{"formula": "Pt5CuP", "sg": "P4/mmm, #123", "case": "uniaxial strain ε = +2.4% along [100]", "xc": "PET-MAD-S 1.6 (machine-learned potential)", "energy relative to the unstrained cell [meV/atom]": 4.277, "uniaxial stress, positive in tension [GPa]": 3.855}
{"formula": "Ti3Co2PtSi3", "sg": "Cm, #8", "case": "uniaxial strain ε = +2% along [001]", "xc": "CHGNet 0.3.0 (machine-learned potential)", "energy relative to the unstrained cell [meV/atom]": 1.575, "uniaxial stress, positive in tension [GPa]": 1.573}
{"formula": "Au2Ag6Bi", "sg": "Immm", "case": "+1.5% shear strain between [100] and [001]", "xc": "DFT-r2SCAN", "energy relative to the unstrained cell [meV/atom]": 0.488, "shear stress [GPa]": 0.543}
{"formula": "ordered In0.25Al0.75P", "sg": "Amm2, #38", "case": "-2% (100) biaxial strain", "xc": "DFT-PBEsol", "energy relative to the unstrained cell [meV/atom]": 8.742, "mean in-plane stress, positive in tension [GPa]": -3.241}
{"formula": "CaTiGe2O7", "sg": "C2", "case": "+1% biaxial strain in the (001) plane", "xc": "DFT-r2SCAN", "energy relative to the unstrained cell [meV/atom]": 1.297, "mean in-plane stress, positive in tension [GPa]": 1.891}
{"formula": "Sr2GeO4", "sg": "Fddd, #70", "case": "uniaxially strained by +1.6% along [100], zero transverse strain", "xc": "PET-OMAD-S+D3(BJ) (machine-learned potential)", "energy relative to the unstrained cell [meV/atom]": 1.832, "uniaxial stress, positive in tension [GPa]": 2.331}
{"formula": "ordered Hf0.75Ti0.25TaSi", "sg": "Amm2, #38", "case": "ε_biax = +2% in the (001) plane, all other strains zero", "xc": "MACE-MPA-0 (machine-learned potential)", "energy relative to the unstrained cell [meV/atom]": 16.49, "mean in-plane stress, positive in tension [GPa]": 7.408}
{"formula": "Co2ZrSi2", "sg": "I4/mmm, #139", "case": "uniaxial strain ε = -1% along [100]", "xc": "PET-OMat-S (machine-learned potential)", "energy relative to the unstrained cell [meV/atom]": 0.930, "uniaxial stress, positive in tension [GPa]": -2.163}
{"formula": "YPd5Al4", "sg": "P4/mmm, #123", "case": "uniaxial strain ε = +0.75% along [100]", "xc": "HISS", "remark": "doubtful: differences from other cells or methods may come from unequal k-meshes, smearings or other settings", "energy relative to the unstrained cell [meV/atom]": 0.158, "uniaxial stress, positive in tension [GPa]": 0.341}
{"formula": "HfTa4C3N", "sg": "Cm, #8", "case": "uniaxial strain ε = +1% along [100]", "xc": "PET-OMAD-S (machine-learned potential)", "energy relative to the unstrained cell [meV/atom]": 1.274, "uniaxial stress, positive in tension [GPa]": 3.332}
{"formula": "ordered Hf0.5Ti0.5Rh3", "sg": "P4/mmm, #123", "case": "+2.4% (001) biaxial strain", "xc": "PET-MAD-S 1.6 (machine-learned potential)", "energy relative to the unstrained cell [meV/atom]": 15.36, "mean in-plane stress, positive in tension [GPa]": 6.762}
{"formula": "Cr2W5", "sg": "C2/m", "case": "+2.4% biaxial strain in the (010) plane, other dimensions held", "xc": "DFT-r2SCAN", "remark": "doubtful", "energy relative to the unstrained cell [meV/atom]": 35.82}
{"formula": "In5AlP4Sb2", "sg": "Cm", "case": "+0.5% uniaxial strain along [010]", "xc": "optPBE-vdW", "energy relative to the unstrained cell [meV/atom]": 0.154, "uniaxial stress, positive in tension [GPa]": 0.352}
{"formula": "ordered In0.5Ga0.5P0.25Sb0.75", "sg": "P3m1, #156", "case": "-2.4% (0001) biaxial strain", "xc": "SevenNet-0 (machine-learned potential)", "energy relative to the unstrained cell [meV/atom]": 6.617, "mean in-plane stress, positive in tension [GPa]": -1.471}
{"formula": "AgAuZnSiS4", "sg": "I-4, #82", "case": "+1% (001) biaxial strain", "xc": "DFT-r2SCAN", "energy relative to the unstrained cell [meV/atom]": 0.875, "mean in-plane stress, positive in tension [GPa]": 0.694}
{"formula": "VNi7", "sg": "Fm-3m", "case": "+2% biaxial strain in the (001) plane", "xc": "DFT (LDA)", "remark": "doubtful", "energy relative to the unstrained cell [meV/atom]": 6.653, "mean in-plane stress, positive in tension [GPa]": 4.961}
{"formula": "LiH2I", "sg": "P21/m, #11", "case": "ε_biax = +1.5% in the (001) plane, all other strains zero", "xc": "PET-MAD-S 1.6+D3(BJ) (machine-learned potential)", "energy relative to the unstrained cell [meV/atom]": 1.073, "mean in-plane stress, positive in tension [GPa]": 0.575}
{"formula": "ordered Ag2GeS2Te0.5Se0.5", "sg": "Cm, #8", "case": "+1% (001) biaxial strain", "xc": "PET-MAD-S 1.6 (machine-learned potential)", "energy relative to the unstrained cell [meV/atom]": 1.059, "mean in-plane stress, positive in tension [GPa]": 0.726}
{"formula": "FeCo5Ga4", "sg": "P4/mmm", "case": "+1.6% biaxial strain in the (100) plane", "xc": "SevenNet-0 (machine-learned potential)", "energy relative to the unstrained cell [meV/atom]": 2.427, "mean in-plane stress, positive in tension [GPa]": 2.125}
{"formula": "TiPdNiAl", "sg": "P-6m2, #187", "case": "-2% (10-10) biaxial strain", "xc": "EAM (force field)", "energy relative to the unstrained cell [meV/atom]": 3.905, "mean in-plane stress, positive in tension [GPa]": -1.947}
{"formula": "ordered MgGe0.5Si0.5O3", "sg": "Cc, #9", "case": "uniaxial strain ε = -1.2% along [001]", "xc": "rigid-ion Morse (force field)", "remark": "doubtful: this method may have relaxed the cell to another structure than the given one", "energy relative to the unstrained cell [meV/atom]": 0.680, "uniaxial stress, positive in tension [GPa]": -1.423}
{"formula": "Pd7Al", "sg": "I4/mmm, #139", "case": "ε_biax = +1.6% in the (001) plane, all other strains zero", "xc": "MACE-MPA-0 (machine-learned potential)", "energy relative to the unstrained cell [meV/atom]": 7.313, "mean in-plane stress, positive in tension [GPa]": 4.620}
{"formula": "HfMoZr4N6", "sg": "Pm", "case": "+2.4% uniaxial strain along [001]", "xc": "MACE-MPA-0 (machine-learned potential)", "energy relative to the unstrained cell [meV/atom]": 5.089, "uniaxial stress, positive in tension [GPa]": 5.655}
{"formula": "Sr2CuGaO3S", "sg": "P4/nmm", "case": "+3.6% shear strain between [001] and [110]", "xc": "SevenNet-l3i5 (machine-learned potential)", "energy relative to the unstrained cell [meV/atom]": 2.901, "shear stress [GPa]": 1.713}